Calculated properties

compound, theory, remark, result
crystalline W3Tl on amorphous Al2O3 with 4.5 O/nm² between them, r2SCAN meta-GGA, a learned potential made the glass, workfunction of the detached gate metal 4.664 eV; unrelaxed W_sep 1.797 J m-2
"crystalline scandium electrode on alumina, interfacial oxygen 7 nm⁻²", r2SCAN meta-GGA, a learned potential made the glass, workfunction of the detached gate metal 3.220 eV; unrelaxed W_sep 2.772 J m-2
"crystalline W3ZrN4 electrode on zirconia, interfacial oxygen 2 nm⁻²", r2SCAN meta-GGA, a learned potential made the glass, workfunction of the detached gate metal 4.980 eV; unrelaxed W_sep 4.046 J m-2
largely disordered PbTi electrode on zirconia, r2SCAN meta-GGA, a learned potential made the glass, workfunction of the detached gate metal 3.566 eV; unrelaxed W_sep 2.533 J m-2
largely disordered CdZr on amorphous Al2O3 with 7 O/nm² between them, r2SCAN meta-GGA, a learned potential made the glass, workfunction of the detached gate metal 4.042 eV
Mo3Ta electrode on zirconia, r2SCAN meta-GGA, a learned potential made the glass, workfunction of the detached gate metal 4.119 eV; unrelaxed W_sep 3.168 J m-2
"crystalline Ir3Al electrode on alumina, interfacial oxygen 2 nm⁻²", r2SCAN meta-GGA, a learned potential made the glass, workfunction of the detached gate metal 5.282 eV; unrelaxed W_sep 2.284 J m-2
FeZr on amorphous HfO2, r2SCAN meta-GGA, a learned potential made the glass, workfunction of the detached gate metal 3.348 eV; unrelaxed W_sep 3.445 J m-2